{"formula": "Zn3Mo2O9", "sg": "No. 11", "case": "(101) slab", "xc": "band alignment (HSE06, as a correction to r2SCAN)", "remark": "about 1.2 eV more on a face of like energy", "HSE06 hole injection barrier from GaN [eV]": 1.67}